DFT results

* AlMe2(OiPr) adsorbed on bare Co(0001), coverage 0.68 per nm², intact: rev-vdW-DF2 (remark: at best metastable, as a reacted form is lower in r2SCAN+rVV10) shortest bond from adsorbate O to surface Co 1.99 Å
* cubic C (space group Fd-3m, cubic), Hf on C's site at the intrinsic stacking fault on (111), charge 0: HSE06 on r²SCAN geometries (VASP) (remark: not checked against measurements) segregation energy (on the site nearest the fault plane, negative if bound) -1.023 eV
* MoOCl* → MoO* + Cl* on the Si-terminated tetragonal MoSi₂(112) surface: rev-vdW-DF2 (remark: this method missed its lab check) activation barrier from the adsorbed reactant 0.74 eV
* step [Si(OH)₃(SiH₂BH₃)]⁻ + H₂O₂ → [Si(OH)₃(OSiH₂BH₃)]⁻ + H₂O in aqueous medium, undissociated molecules at 1 mol/L in pure water, no explicit solvent: DLPNO-CCSD(T)/CBS//B3LYP-D4 plus ωB97M-V/SMD solvation (remark: checked against only a few measurements) Gibbs energy of reaction at 25 °C -555.6 kJ/mol
* reaction of H₂O₂ with Ge(OH)(GeH₃)₃ in water to give H₂O and Ge(OH)(GeH₃)₂(OGeH₃), undissociated molecules at 1 mol/L in pure water, no explicit solvent: ωB97M-V/C-PCM//B3LYP-D4 (remark: checked against only a few measurements) Gibbs energy of reaction at 25 °C -358.4 kJ/mol
* a free-standing (111) film of 5 cation layers cut from polar orthorhombic (Pca21) HfO2, polar axis c, with 6 H2O taken up on each face per 45 Å² cell: r²SCAN+rVV10 (remark: not checked against measurements; includes the effect of the field from its faces' net charge) excess stress per face along the cell's 7.11 Å edge (positive if tensile) -1.27 N/m, excess stress per face perpendicular to the cell's 7.11 Å edge (positive if tensile) -0.31 N/m, magnitude of the shear excess stress per face along the cell's 7.11 Å edge 0.25 N/m
* clean Ir(111) surface, N atom (in N2; bonded to N, and to Ir of the surface) of reacted N2O (split into N2 (on Ir) and O (on Ir)), coverage 0.98 per nm²: r²SCAN on r²SCAN+rVV10 geometries (remark: other products may be lower) Bader charge of N (ground state) -0.50 e, Bader charge of N (with the core hole, counting its charge) -0.77 e, adsorbate's gain of Bader electrons with the core hole (which overstates the charge transfer) 0.92
* one Ir adatom on unsupported monolayer graphene bearing a divacancy in the 555-777 configuration: r²SCAN+rVV10 (remark: this method missed its lab check) binding energy (at its deepest site, against the free atom, positive if bound) 2.96 eV, energy relative to the free atom (at the transition state for passing through) -1.16 eV, energy relative to bulk Ir (at its deepest site) 4.62 eV, energy relative to bulk Ir (at the transition state for passing through) 6.42 eV, energy relative to an adatom on the pristine sheet (at its deepest site) -1.77 eV, energy relative to an adatom on the pristine sheet (at the transition state for passing through) 0.03 eV
* gas-phase dissociative ionization e⁻ + GaMe3(CO) → GaMe3⁺ + CO + 2 e⁻: CCSD(T)//ωB97X-D3(BJ) (remark: not checked against measurements) thermochemical threshold energy at 0 K 8.83 eV
* alpha-Al₂O₃, C in an interstitial position (Cᵢ), charge +4, atom: O with 1 C at 1.43 Å and 3 Al at 1.93 to 2.16 Å, 1.4 Å from the defect: r2SCAN (remark: metastable, as the same atoms form a lower defect) Bader charge of O (ground state) -1.40 e, change in the Bader charge of O (from the perfect crystal) 0.27 e
* c-Si, defect pair of substitutional Pt and C in an interstitial position (Pt_Si–Cᵢ), charge -1, spin 1/2, about Cs symmetry, nucleus: Si with 4 Si at 2.33 to 2.37 Å, 3.29 Å from the atom with the most spin, mean of 2 alike: r²SCAN on HSE06 geometries net spin on the atom (in its Voronoi cell) 0.041 electrons
* tetragonal Ag₂BaAs₂ (space group I4/mmm, tetragonal), r2SCAN structure: PBEsol + Boltzmann transport with a constant relaxation time (remark: the same calculation in r2SCAN missed its lab check on Hall coefficients for a constant mean free path; the mean Hall coefficient's sign depends on the scattering that is assumed) ordinary weak-field Hall coefficient at 295 K (negative if electron-like) (field along a) 10.9 ×10⁻¹⁰ m³/C, ordinary weak-field Hall coefficient at 295 K (negative if electron-like) (field along c) 5.14 ×10⁻¹⁰ m³/C, ordinary weak-field Hall coefficient at 295 K (negative if electron-like) (averaged over directions) 9.01 ×10⁻¹⁰ m³/C
* Mo(111) with adsorbed cyclo-C(CH₂CH₃)CH₂CH₂CH₂CH₂CH: rev-vdW-DF2 (remark: this method missed its lab check on binding energies) harmonic free energy of adsorption at 10 Pa (200 °C) -0.13 eV, harmonic free energy of adsorption at 10 Pa (300 °C) 0.17 eV, harmonic free energy of adsorption at 10 Pa (400 °C) 0.46 eV
* wurtzite CoO(0001) with 5.7 bridging OH per nm² (a model of cobalt's native oxide), reaction O-H* + RuCp2 → O-Ru(C5H5)* + CpH (RuCp2 = bis(cyclopentadienyl)ruthenium), 1.40 nm² cell, gas at 10 Pa: transition-state theory on optB88-vdW//r²SCAN+rVV10 (remark: r2SCAN+rVV10 missed its lab check on sticking probabilities; this method nearly closes the oxide's gap; with estimated vibrations) log10 of the net rate per site in s⁻¹, ignoring competing reactions (150 °C) -9.6, log10 of the net rate per site in s⁻¹, ignoring competing reactions (250 °C) -7.7, log10 of the net rate per site in s⁻¹, ignoring competing reactions (350 °C) -6.4, log10 of the net rate per site in s⁻¹, ignoring competing reactions (450 °C) -5.4
* gas-phase dissociation disilazane → NSi2H6 + H: B2GP-PLYP-D3(BJ)//ωB97X-D3(BJ) (remark: not checked against measurements) bond dissociation energy at 0 K 4.63 eV
* gas-phase dissociative ionization e⁻ + BMeI → BMe + I⁺ + 2 e⁻: B2GP-PLYP-D3(BJ)//ωB97X-D3(BJ) (remark: not checked against measurements) thermochemical threshold energy at 0 K 12.80 eV
* SiF₃N(CH₃)₂* on Ni/Si-terminated NiSi(111): r²SCAN+rVV10//rev-vdW-DF2 (remark: the same calculation in rev-vdW-DF2 missed its lab check) adsorption energy (negative if bound) -0.88 eV, formation energy (against CH4(g), NH3(g), SiH4(g), HF(g) and H2(g)) -3.53 eV
* α-cristobalite SiO2(101) with 4.9 single silanols per nm², etch step (*O)3Si(OH) + HF(g) → (*O)3SiF + H2O(g) (HF replacing OH, with a neighbouring group of the surface as the proton's relay), 1.63 nm² cell: r²SCAN+rVV10 zero-point correction to the activation barrier (from the adsorbed state) 0.00 eV, zero-point correction to the transition-state energy (relative to the separated reactants) 0.10 eV, zero-point correction to the adsorption energy before reaction 0.1 eV, zero-point correction to the reaction energy (from the separated reactants to the separated products) 0.00 eV
* a-TiO₂, reaction Ti-O + H2O → Ti-OH + H-O of one molecule with one Ti-O bond, at one 1.92 Å bond picked as typical, with the attacked Ti bonded to 6 O, and the leaving O to 3 Ti at angles of 97° and 155° to the bond: r²SCAN on r²SCAN+rVV10 geometries (remark: barely checked against measurements; a learned potential made the glass; other bonds change too; probably about 0.2 eV too low, to judge by coupled cluster on molecules; the search is unsure in glasses with a metal; the attacked bond doesn't fully break; a higher saddle may lie on the way) transition-state energy (relative to the free gas and the empty glass) 1.22 eV, activation barrier (from the molecule's lowest state beside the bond) 0.59 eV
* gas-phase proton-transfer reaction SiH₂Cl₂ + H₂O₂ → SiH₂ClOOH + HCl: ωB97M-V//ωB97X-D3(BJ) (remark: this method missed its lab check on activation energies; part of the path wasn't followed, so the barrier may be higher) activation enthalpy at 298 K (from separated reactants, singlet path) 64.0 kJ/mol
* Mg-doped monoclinic ZrO₂ (P21/c) with Mg on 9.38% of cation sites and charge-compensating vacancies on 4.69% of O sites, stress-free, one quasi-random Zr29Mg3O61 cell: r²SCAN+rVV10 effective coordination number of Mg 5.5, mean bond length of Mg 2.093 Å, effective coordination number of Zr 6.5, mean bond length of Zr 2.131 Å, effective coordination number of O 3.4, mean bond length of O 2.130 Å
* short-circuited Mo(110)/Hf₀.₅Zr₀.₅O₂(001)/Mo(110) capacitor with a polar Pca2_1 film, 8 cation planes thick, ordered alloy, bcc Mo strained to fit the film, abrupt single-domain model, polarization counted from cubic fluorite, with 1/2 O removed and 1/2 N added for each outermost cation at its top interface, polarized toward the top interface: PBEsol with a finer k-mesh on r²SCAN+rVV10 geometries (remark: the same calculation in HSE06 missed its lab check) electron barrier (interface that the polarization points away from) 1.40 eV, electron barrier (interface that the polarization points toward) 1.15 eV, hole barrier (interface that the polarization points away from) 2.66 eV, hole barrier (interface that the polarization points toward) 2.91 eV
* trigonal Al₃Ni₂ (space group P-3m1, trigonal), interstitial O (Oᵢ) diffusion, in the fastest direction, within the (001) plane, under 1 bar each of H2O and H2, as if the solution stayed dilute and no compound formed: r²SCAN+rVV10 + harmonic transition-state theory on rescaled r²SCAN geometries and vibrations (remark: not checked against measurements; a lower path may have been missed; reaching this path from the most stable site may cost more; beyond the dilute limit, so only a formal value) log10 of the permeability in atoms/(m s) (100 °C) 12.9, log10 of the permeability in atoms/(m s) (400 °C) 16.0, log10 of the permeability in atoms/(m s) (800 °C) 17.6
* surface reaction Mo(NH₂)Cl(ads) → MoCl(ads) + NH₂(ads) on Mo/N-terminated β-Mo₂N(001): harmonic transition-state theory on rev-vdW-DF2 (remark: this method missed its lab check on barriers) log10 of the backward rate constant in s⁻¹ (300 °C, per site at unit coverages) 8.9
* clean Ru(0001) surface, bis(ethylcyclopentadienyl)ruthenium adsorbed on a full inhibitor layer of (dimethylamino)trimethylsilane (bound by SiMe3(NMe2) → SiC5H14N* + ½ H2; 1.9 per nm²), less one molecule per cell,, 1.57 nm² cell: r²SCAN+rVV10 (remark: not checked against measurements) molecular adsorption energy (negative if bound) -0.91 eV
* TiO₂ (anatase, 12 f.u.) with 4 of the Ti sites occupied by Al and 2 of the O sites vacant, lowest arrangement found, stress-free, space group C2/c, the ideal anatase cell's axes a ≤ b: PBEsol (remark: the same calculation in r2SCAN+rVV10 missed its lab check) soft-mode frequency along a 200 cm-1, soft-mode frequency along b 130 cm-1, soft-mode frequency along c 346 cm-1, soft-mode share of the ionic permittivity along a 0.22, soft-mode share of the ionic permittivity along b 0.10, soft-mode share of the ionic permittivity along c 0.11
* Al3Nb (space group I4/mmm), off-center H on Al's site, the 2b Al site, D022 structure: r²SCAN + defect scattering theory (remark: not checked against measurements; only the initial slope, as a whole at.% may add far less; may not be converged with the cell's size) residual resistivity in the dilute limit (averaged over directions) 89.6 μΩ cm per at.%, residual resistivity in the dilute limit (along a) 86.1 μΩ cm per at.%, residual resistivity in the dilute limit (along c) 96.6 μΩ cm per at.%
* (0001) face of 4H-SiC with a single OH on every outermost silicon, reaction O-H* + SiMe3(NMe2) → O-SiMe3* + HNMe2 (SiMe3(NMe2) = (dimethylamino)trimethylsilane), 0.98 nm² cell: r²SCAN+rVV10 (remark: on the hexagonally stacked one of this polytype's two terraces) H-N distance at the transition state (a bond that the reaction forms) 1.02 Å, Si-O distance at the transition state (a bond that the reaction forms) 1.87 Å, O-H distance at the transition state (a bond that the reaction breaks) 1.88 Å, Si-N distance at the transition state (a bond that the reaction breaks) 2.08 Å, lower bound on the transition state's imaginary frequency 61 cm-1, zero-point correction to the transition-state energy (relative to the separated reactants) 0.23 eV
* amorphous InGaZnO_x (In/Ga/Zn molar ratio 2/1/1), Zn atom (bonded to 4 O; 3.68 Å from the defect) at an O vacancy holding two H (charge +2; as one H on metal and a hydroxyl; the missing O was bonded to 4 In; nearest metals In at 2.0 Å, In at 2.3 Å, In at 2.4 Å, In at 2.7 Å and In at 3.6 Å): HSE06 on r²SCAN geometries (remark: such values missed their lab check; a learned potential made the glass) quadrupole coupling C_Q of ⁶⁷Zn -15.5 MHz
* monolayer WS2 on a polar monolayer of CuInP2Se6, 2×2 on 1×1 cells, the polar layer strained to fit, the polar layer's dipole towards WS2, which lies on its side with the Cu: r²SCAN+rVV10 (remark: not checked against measurements) interlayer binding energy 17.87 meV/Å², interlayer spacing between the facing atomic planes 3.370 Å, electrostatic potential step (vacuum above minus below) 0.336 V, electron transfer from the polar layer to WS2 1.97 ×10¹² cm⁻²
* 4-layer stack of BN in Ab Bc Ca Ab stacking, sites lettered from the bottom, anions in capitals, doped by two symmetric gates, carriers at 300 K, atoms held fixed: rev-vdW-DF2 with spin-orbit coupling (remark: not checked against measurements) share of the carriers on layer 1 from the bottom with 3×10¹³ holes per cm² 0.59, share of the carriers on layer 2 from the bottom with 3×10¹³ holes per cm² 0.13, share of the carriers on layer 3 from the bottom with 3×10¹³ holes per cm² 0.08, share of the carriers on layer 4 from the bottom with 3×10¹³ holes per cm² 0.20, share of the carriers on layer 1 from the bottom with 1×10¹³ holes per cm² 0.80, share of the carriers on layer 2 from the bottom with 1×10¹³ holes per cm² 0.15
* Cl-loss channel forming GeCl(OH)⁻ in DEA to gaseous GeCl₂(OH): CCSD(T)//ωB97X-D3(BJ) (remark: not checked against measurements) thermochemical threshold energy at 0 K 1.00 eV